- HfSiO4 (I41/amd), interstitial Be, in the lowest form on its migration path: r²SCAN (remark: not checked against measurements) relaxation volume of the defect with charge +2, electron chemical potential at the VBM 3.9 Å^3, charge-state +2 relaxation volume, Fermi level pinned to the conduction band edge 11.9 Å^3
- Ag substituting for Al at the Σ3 (111)[1-10] symmetric tilt grain boundary in CsCl-type NiAl, 3.52 solute atoms per nm²: LAK + Landauer transport (remark: the same calculation in r2SCAN missed its lab check on pure metals' clean boundaries; may not be converged) increase in resistance-area product over the clean boundary 0.159 fΩ m², resistance–area product (RA) 0.877 fΩ m², mean electron reflection probability 48.6 %, G/A (Landauer) 0.5542 ×10¹⁵ S/m²
- shorted PbZr0.5Ti0.5O3-based FeCAP (P4mm phase, (001) orientation) with Cu(001) electrodes, 16 cation planes thick, ending in (Zr,Ti)O2 below and PbO above, ordered alloy, fcc Cu strained to fit the film, single domain, polarized toward the top interface: HSE06 band edges on the r2SCAN+rVV10 line-up (remark: this method missed its lab check) Φn (P pointing away from the interface) 1.71 eV, n-type SBH (polarization into the interface) 1.23 eV, φBp at the interface where P points from the electrode into the film 1.83 eV, hole barrier height for polarization directed toward the interface 2.31 eV
- hexagonal La2O3 (P-3m1), nearest-neighbor Si_La–Sr_La pair, charge +1, spin 1/2, about C1 symmetry, nucleus: La with 7 O at 2.35 to 2.70 Å, 2.7 Å from the atom with the most spin: r2SCAN on HSE06 geometries (remark: a lower, rearranged state exists) ∫(ρ↑ − ρ↓) dV over the atom's Voronoi cell -0.005 electrons